- tetragonal moly disilicide (MoSi2) (space group I4/mmm, #139), unsupported (110) film with a thickness of 2.27 nm, made, number of atomic layers N = 10: DFT-r2SCAN (remark: not checked against measurements) energy ΔE above the bulk crystalline phase (T = 0 K) 0.170 eV/atom, (E − E_bulk)/A at 0 K (A the nominal surface area) 2.30 J m⁻²
- partially F-terminated AlN(0001) (three F to every four top Al atoms), surface Al atom (bonded to 3 N; 2.0 Å below the adsorbate-free surface's top heavy atom) beside intact adsorbed acetylacetone (enol), adsorbate coverage of 1.00 per nm²: r2SCAN ΔSCF on r2SCAN+rVV10 geometries (remark: its lab check passed, but had no case like this; the slab has an unscreened polarization field; a bond of the surface opens) ΔBE_final(Al 2p3/2) vs. substrate peak 0.20 eV
- Rh(CH2CHCHCH)(ads) on Rh(100): r2SCAN+rVV10//rev-vdW-DF2 (remark: the same calculation in rev-vdW-DF2 missed its lab check) E_form (ref. Rh(s), CH4(g), H2(g)) 3.71 eV
- the gas-phase dissociative electron attachment e⁻ + PtCp(OH) → Pt(OH)⁻ + Cp: CCSD(T)//ωB97X-D3(BJ) (remark: not checked against measurements) thermochemical threshold Eth(0 K) 1.65 eV
- hydroxylated wurtzite ZnO(10-10), with 3.0 terminal OH, 3.0 bridging OH and 3.0 H2O per nm², reaction O-H* + MgCp2 → O-Mg(C5H5)* + CpH (first ligand exchange), 1.34 nm² cell: r2SCAN+rVV10 (remark: other bonds change too) d(H–C) at the TS (bond formed) 1.43 angstrom, d(Mg–O) at the TS (bond formed) 1.96 angstrom, transition-state interatomic distance of the O–H bond broken in the reaction 1.23 angstrom, TS bond length r(Mg–C), shortest of 5 bonds broken in the reaction 2.45 angstrom, TS bond length r(Mg–C), longest of 5 bonds broken in the reaction 3.51 angstrom, lower bound on the imaginary frequency of the transition state 1030 cm^-1
- interstitial F in amorphous In-Zn oxide (In:Zn = 1:1): DFT-r2SCAN (remark: a learned potential made the glass; not checked against measurements; a lower hop is often missed; one hop doesn't show how mobile it is) site-to-site standard deviation of the lowest single-hop migration barrier of F in charge state -1 0.43 eV
- substrate-free ZrO2 film 6 cation layers thick, cut parallel to the (001) plane of the monoclinic P21/c crystal, (2×1) surface supercell, unpassivated, 1 Be_Zr + 1 V_O per 54 Å², dopants in the top cation layer: one-shot HSE06 on r2SCAN+rVV10 orbitals and geometries (remark: not checked against measurements; the k-mesh can miss a band edge) IP (surface near the dopants) 8.53 eV, energy from the valence band maximum to the vacuum level at the far face 8.82 eV, dopant-side electron affinity 3.05 eV, electron affinity Eea of the film face away from the dopants 3.34 eV, computed bandgap energy (counting any surface states) 5.5 eV
- α-cristobalite SiO2(101) slab bearing 4.9 single silanols (≡Si-OH) per square nanometer of surface, band of the symmetric Hf-O stretch of O bonded to C and Hf (one mode per cell) at the reacting site after the step O-Hf(OMe)3* → O-HfH(OMe)2* + H2C=O (earlier: Hf(OMe)4 monomer binds at O-H and loses OMe as MeOH), 1.6 nm² supercell: rev-vdW-DF2 (remark: not checked against measurements; the product may have lower forms; less sure, as it couples to atoms that were held) surface-normal component of the infrared intensity per cell 2.4 km/mol